TbScO3 in Pnma was studied in r2SCAN, where its centroid of the Tb-projected phonon DOS equals 130 cm⁻¹, its centroid of the Sc-projected phonon DOS equals 305 cm⁻¹ and its centroid of the O-projected phonon DOS equals 409 cm⁻¹.